Calculated properties

transition-state theory on optB88-vdW//r2SCAN+rVV10 run on a-Si3N4 slab terminated by NH2 (4.3 nm⁻²) and NH (4.3 nm⁻²), reaction Mo(CO)6 → Mo(CO)5* + CO at a full inhibitor layer of 2,2,6,6-tetramethyl-3,5-heptanedione (enol) (bound by Hthd + NH2* → C11H19O2* + NH3; 1.7 per nm²), less one molecule per cell,, 1.16 nm² cell, gas at 10 Pa (remark: not checked against measurements; its edge-sharing tetrahedra may be unusually reactive; one patch of a glass that a learned potential made; the reference layer relaxed to a lower form; the slab has a lower form; with estimated vibrations) finished: log10 of the net rate per site in s⁻¹ at 150 °C, ignoring competing reactions = -5.6, log10 of the net rate per site in s⁻¹ at 250 °C, ignoring competing reactions = -4.6, log10 of the net rate per site in s⁻¹ at 350 °C, ignoring competing reactions = -3.9
transition-state theory on HSE06-D3(BJ)//r2SCAN+rVV10 run on amorphous SiO2 with 4.1 OH per nm², reaction C8H11O3Si* + H* → C8H12O3Si at a full inhibitor layer of trimethoxy(phenyl)silane (bound by SiPh(OMe)3 + H* → SiC8H11O2* + CH4O; 2.1 per nm²), 1.45 nm² cell (remark: r2SCAN+rVV10 missed its lab check on layers' densities and losses; one patch of a glass that a learned potential made; the reference surface relaxed to a lower form; the slab has a lower form; with estimated vibrations) finished: log10 of the net rate per site in s⁻¹ at 150 °C, ignoring competing reactions = -14.4, log10 of the net rate per site in s⁻¹ at 250 °C, ignoring competing reactions = -8.0, log10 of the net rate per site in s⁻¹ at 350 °C, ignoring competing reactions = -3.6, log10 of the net rate per site in s⁻¹ at 450 °C, ignoring competing reactions = -0.5
transition-state theory on optB88-vdW//r2SCAN+rVV10 run on W (110), bare, reaction Hf(NMe2)4 → C8H23HfN4* + H* (by C-H scission; Hf(NMe2)4 = tetrakis(dimethylamido)hafnium) at a full inhibitor layer of N,N-dimethylaniline (bound by PhNMe2 → C8H10N* + ½ H2; 2.0 per nm²), 1.48 nm² cell, gas at 10 Pa (remark: not checked against measurements; assumes that the H is carried off; with estimated vibrations) finished: log10 of the net rate per site in s⁻¹ at 150 °C, ignoring competing reactions = -10.7, log10 of the net rate per site in s⁻¹ at 250 °C, ignoring competing reactions = -10.0, log10 of the net rate per site in s⁻¹ at 350 °C, ignoring competing reactions = -9.4
transition-state theory on ωB97M-V//r2SCAN+rVV10 run on amorphous Ta2O5 with 4.7 OH/nm², reaction O-H* + Hf(NMe2)4 → O-Hf(NMe2)3* + HNMe2 (Hf(NMe2)4 = tetrakis(dimethylamido)hafnium) at a full inhibitor layer of butanethiol (bound by BuSH + OH* → C4H9S* + H2O; 3.1 per nm²), 1.27 nm² cell, gas at 10 Pa (remark: not checked against measurements; from a constrained structure, not a true saddle; one patch of a glass that a learned potential made; the slab has a lower form; with estimated vibrations) finished: log10 of the net rate per site in s⁻¹ at 150 °C, ignoring competing reactions = 0.1, log10 of the net rate per site in s⁻¹ at 250 °C, ignoring competing reactions = -1.1, log10 of the net rate per site in s⁻¹ at 350 °C, ignoring competing reactions = -2.0
transition-state theory on optB88-vdW//r2SCAN+rVV10 run on Ru (0001), bare, reaction SiH(NMe2)3 → Si(NMe2)3* + H* (SiH(NMe2)3 = tris(dimethylamino)silane), 1.01 nm² cell, gas at 10 Pa (remark: r2SCAN+rVV10 missed its lab check on sticking probabilities; an upper limit; no saddle was found) finished: log10 of the net rate per site in s⁻¹ at 150 °C, ignoring competing reactions = 4.3, log10 of the net rate per site in s⁻¹ at 250 °C, ignoring competing reactions = 4.3, log10 of the net rate per site in s⁻¹ at 350 °C, ignoring competing reactions = 4.2, log10 of the net rate per site in s⁻¹ at 450 °C, ignoring competing reactions = 4.2
transition-state theory on optB88-vdW//r2SCAN+rVV10 run on amorphous HfO2 with 6.7 OH per nm², reaction BuSH → SBu* + H* (by S-H scission; BuSH = butanethiol), 1.19 nm² cell, gas at 10 Pa (remark: r2SCAN+rVV10 missed its lab check on sticking probabilities; one patch of a glass that a learned potential made; the product can fall back, so it assumes a further step that takes 1 s; the product is barely a minimum; with estimated vibrations) finished: log10 of the net rate per site in s⁻¹ at 150 °C, ignoring competing reactions = -4.0, log10 of the net rate per site in s⁻¹ at 250 °C, ignoring competing reactions = -5.9, log10 of the net rate per site in s⁻¹ at 350 °C, ignoring competing reactions = -7.2, log10 of the net rate per site in s⁻¹ at 450 °C, ignoring competing reactions = -8.2
transition-state theory on r2SCAN+rVV10 run on Cu (111), bare, reaction Hf(MeCp)2Me(OMe) → Hf(MeCp)2(OMe)* + Me* (Hf(MeCp)2Me(OMe) = methoxo(methyl)bis(methylcyclopentadienyl)hafnium) at a full inhibitor layer of pyridine (bound by pyridine → C5H4N* + ½ H2; 4.7 per nm²), less one molecule per cell,, 1.48 nm² cell, gas at 10 Pa (remark: not checked against measurements; a product has no bond to the surface, and might desorb; no saddle was found; the product can fall back, so it assumes a further step that takes 1 s; the products lie above the transition state; with estimated vibrations) finished: log10 of the net rate per site in s⁻¹ at 150 °C, ignoring competing reactions = -18.8, log10 of the net rate per site in s⁻¹ at 250 °C, ignoring competing reactions = -18.2, log10 of the net rate per site in s⁻¹ at 350 °C, ignoring competing reactions = -17.7
transition-state theory on optB88-vdW//r2SCAN+rVV10 run on bare (100) face of TiN, reaction [C6H6N]* + Mo(C6H6)2 → [C6H6N]Mo(C6H6)* + C6H6 at a full inhibitor layer of aniline (bound by aniline → C6H6N* + ½ H2; 4.5 per nm²), 1.78 nm² cell, gas at 10 Pa (remark: not checked against measurements; a structure isn't fully relaxed; from a constrained structure, not a true saddle; the final products' energy is unknown; with estimated vibrations) finished: log10 of the net rate per site in s⁻¹ at 150 °C, ignoring competing reactions = -60.6, log10 of the net rate per site in s⁻¹ at 250 °C, ignoring competing reactions = -49.0, log10 of the net rate per site in s⁻¹ at 350 °C, ignoring competing reactions = -41.1
transition-state theory on rev-vdW-DF2//r2SCAN+rVV10 run on amorphous Al2O3 with 7.2 OH per nm², reaction [C2H5O]* + Mo(PhEt)2 → [C2H5O]Mo(PhEt)* + PhEt (Mo(PhEt)2 = bis(ethylbenzene)molybdenum) at a full inhibitor layer of ethanol (bound by EtOH + OH* → C2H5O* + H2O; 5.4 per nm²), 1.11 nm² cell, gas at 10 Pa (remark: not checked against measurements; an unconfirmed saddle; crowded by its periodic images; one patch of a glass that a learned potential made; the separated products may be too high; the slab has a lower form; with estimated vibrations) finished: log10 of the net rate per site in s⁻¹ at 150 °C, ignoring competing reactions = -29.8, log10 of the net rate per site in s⁻¹ at 250 °C, ignoring competing reactions = -24.6, log10 of the net rate per site in s⁻¹ at 350 °C, ignoring competing reactions = -21.0